First-principles data

formula, symmetry, case, observed, theory, remark, result
Mo3WSeTe7, "Pm, no. 6", -, -, r²SCAN+rVV10, doubtful: it includes the strain energy of another functional's geometry, E_f -0.3 eV per atom
AlBNP, "P3m1, no. 156", using the AlBNAs cell parameters, -, r2SCAN, -, average distance from each atom to its closest neighbor 1.809 angstrom; average P-site bond length (3 nearest neighbors) 2.024 angstrom
MoTiN, "I4_1md, no. 109", (001)-plane biaxial strain: +1.6%, -, LDA, -, theoretical E_g 0.0 eV
Mg4ScY3, "Im-3m, no. 229", -, -, PBE, without LO-TO splitting, top zone-centre optical mode 230 cm^-1
wurtzite MgTe, -, uniaxial [1-100] strain of +1%, -, r²SCAN+rVV10, -, hole effective mass (harmonic mean over directions) 0.500 mₑ; E_strained − E_unstrained 0.375 meV/atom; uniaxial tensile stress (negative in compression) 0.369 GPa
ordered Hf0.6Zr0.4N, "R-3m, no. 166", at 4 GPa, -, r2SCAN, -, a-axis lattice constant 3.193 angstrom; cell parameter along the c axis 39.29 angstrom; density ρ 11.31 g/cm3; average distance from each atom to its closest neighbor 2.238 angstrom; minimum first-shell distance around N 2.209 angstrom; longest N bond length in the first coordination shell 2.310 angstrom
CuLa4LiO8, "Cmmm, no. 65", -, -, LDA, -, longest Cu bond length in the first coordination shell 1.794 angstrom
TiHf3S4Se4, "P3m1, no. 156", -, -, PET-MAD-S 1.6+D3(BJ) (machine-learned potential), -, volume 23 Å³ per atom
CoNi2Si6, P-3m1, +4.5% shear strain between [1-100] and [0001], -, LDA, -, average DOS within approximately ±0.2 eV of the Fermi level 0.178 states/eV per atom; E_strained − E_unstrained 6.054 meV/atom; shear stress component 3.486 GPa
W2GeSi3, C2/m, +1% uniaxial strain along [100], -, SevenNet-0 (machine-learned potential), -, volume 14 Å³ per atom
rock-salt AgCl, "Fm-3m, no. 225", [110]–[001] shear strain: +3.38%, unstrained AgCl (Fm-3m): smallest direct gap = 5.15 eV, PBEsol0, -, theoretical direct band gap 4.636 eV
ordered MoSe1.5Te0.5, "P3m1, no. 156", (0001)-plane biaxial strain: +1.6%, -, LDA, doubtful, m_e* 0.68 mₑ
AlIn2P2As, "P3m1, no. 156", -, -, PET-OMat-S (machine-learned potential), -, volume 25 Å³ per atom
BiAu2SbSe4, "Cc, no. 9", -, -, PBEsol, doubtful: it includes the strain energy of another functional's geometry, E_f -0.1 eV per atom
Sc5InN6, P2/m, +0.8% biaxial strain in the (001) plane, -, PBEsol, -, longest N bond length in the first coordination shell 2.331 angstrom; out-of-plane strain normal to (001) -0.383 %
VLiBr4, "I4_1md, no. 109", -, -, PBE, -, net magnetic moment μ 0.3 μB/atom